Zr3MnAl3Si2 (P-62m), neutral Mn-on-Si antisite, 27-atom cell by GGA-PBEsol → density of states within about 0.4 eV of the Fermi energy 0.706 states/eV per atom
NiCuAl$_{4}$ (P$\bar{3}$m1) by EAM (force field) (remark: doubtful: it relaxed to a cell whose proportions differ from the given one's by over 8%) → volume 15.0 Å³/atom
RhIn6 (P4/mmm) by LDA → density of states within about 0.4 eV of the Fermi energy 0.466 states/eV per atom
IrCo$_{14}$Ni (P4/mmm), neutral Ir on the Co site ($\mathrm{Ir_{Co}}$) (site 2 of 5), simulation box of 32 atoms by GGA-PBEsol → mean radial shift ⟨Δr⟩ of the defect's first neighbours (negative if inward) 0.042 Å, greatest distance moved by any host atom 0.042 Å
In$_{4}$Ga$_{3}$As$_{7}$ (Cm), Al incorporated on the In sublattice ($\mathrm{Al_{In}}$) (site 3 of 4), 1/12 substitution by HSE → calculated largest gap near E$_{F}$ 0.697 eV, calculated electronic gap between occupied and empty levels 0.697 eV
Ti$_{2}$VSi$_{2}$Ge (Cmmm), (0 1 0) slab, 10.7 Å thin film by vdW-DF-cx → calculated bandgap 0.00 eV
La$_{2}$Ru$_{2}$CGe$_{2}$ (C2/m), S incorporated on the C sublattice ($\mathrm{S_{C}}$), 1/4 substitution by r²SCAN → density of states within about 0.4 eV of the Fermi energy 0.507 states/eV per atom
La$_{2}$RuIrP$_{2}$O$_{2}$ (P$\bar{4}$m2), neutral interstitial N ($\mathrm{N_{i}}$), pure-element reservoirs, 32-atom supercell by optB88-vdW (remark: doubtful: it includes the strain energy of another functional's geometry) → formation enthalpy -0.06 eV
antifluorite Mg$_{2}$Ge, (1 1 1) slab, 3.7 Å thin film by LDA → conduction band minimum below the vacuum level 3.09 eV
Ru$_{2}$B$_{3}$ (P6$_{3}$/mmc), Hf incorporated on the Ru sublattice ($\mathrm{Hf_{Ru}}$), 1/16 substitution by r2SCAN+rVV10 → substitution energy E$_{sub}$ 0.95 eV
Sr$_{2}$Ni$_{3}$ (Cmce), (1 1 0) slab, 4.5 Å thin film by SevenNet-l3i5 (machine-learned potential) → surface formation energy 0.37 J/m^2
IrRh3P8 (P1) by GW (G0W0@r2SCAN) → calculated bandgap 1.00 eV
VWRu (P4/nmm), (100) surface, 7.6 Å film by optB88-vdW → density of states within about 0.2 eV of the Fermi energy 0.965 states/eV per atom
V$_{4}$GaC$_{2}$ (Cmcm) by r²SCAN → density of states within about 0.4 eV of the Fermi energy 0.599 states/eV per atom
stannite Cu$_{2}$ZnSnSe$_{4}$, Sc incorporated on the Cu sublattice ($\mathrm{Sc_{Cu}}$), 1/10 substitution by HSE → substitution energy E$_{sub}$ -1.04 eV
HgP$_{2}$ (P4$_{3}$2$_{1}$2), (1 0 0) slab, 7.9 Å thin film by HSE → conduction band minimum below the vacuum level 4.65 eV